Computed values

At the optB88-vdW level, a neutral missing lutetium atom in hexagonal lutetium aluminum carbide LuAl3C3 (P63/mmc, hexagonal) (cell size N_atoms = 56) shows a calculated max. energy gap near EF of 0.334 eV and a calculated HOMO-LUMO gap of 0.000 eV. According to MACE-MPA-0 (machine-learned potential), rhombohedral Ti4C3Bi (R-3m, rhombohedral) (remark: without LO-TO splitting) has a highest phonon wavenumber at q = 0 (without LO–TO splitting) of 641 cm^-1. At the PBEsol level, a (0 0 1)-oriented surface of monoclinic copper zirconium telluride Cu2ZrTe3 (C2/m, monoclinic) (21.4 Å thick layer) shows an average DOS within approximately ±0.2 eV of the Fermi level of 0.102 states/eV per atom. At the r2SCAN level, a neutral missing nitrogen atom (site 2 of 4) in monoclinic yttrium scandium nitride YScN2 (P2/m, monoclinic) (cell size N_atoms = 24) shows an average outward displacement of the defect's nearest neighbors of 0.077 Å and a maximum atomic displacement in the host lattice of 0.115 Å.